Simulation summary

compound, system, functional, remark, result
bare Cu(111) slab, "reaction Ru(EtCp)(dmpd) → C14H19Ru* + H* (by C-H scission; Ru(EtCp)(dmpd) = (2,4-dimethylpentadienyl)(ethylcyclopentadienyl)ruthenium) at a full inhibitor layer of aniline (bound by aniline → C6H6N* + ½ H2; 5.4 per nm²), less one molecule per cell,, lateral cell area: 1.48 nm²", rev-vdW-DF2//r²SCAN+rVV10, "not checked against measurements; a structure isn't fully relaxed; a surface atom is drawn up, over an unknown barrier; from a constrained structure, not a true saddle", "ΔETS (vs. separated reactants) 2.70 eV; activation energy Ea referenced to the adsorbed state 3.25 eV; TS energy on the inhibited surface relative to that on the uninhibited surface, each at its best site 2.36 eV"
"TiN (100), bare", "reaction Ru(tmm)(CO)3 → Ru(tmm)(CO)2* + CO* (Ru(tmm)(CO)3 = tricarbonyl(trimethylenemethane)ruthenium) at a full inhibitor layer of p-toluidine (bound by toluidine → C7H8N* + ½ H2; 5.6 per nm²), less one molecule per cell,, 1.78 nm² supercell, gas pressure 10 Pa", transition-state theory on r²SCAN+rVV10, "not checked against measurements; from a constrained structure, not a true saddle; its electronic state is in doubt; with estimated vibrations", Arrhenius parameter Ea for the rate constant from the adsorbed state at 250 °C 4.59 eV; log10(A / s⁻¹) for the reaction from the adsorbed state at 250 °C 11.3; log10(k/s⁻¹) from the adsorbed state at 250 °C -33.0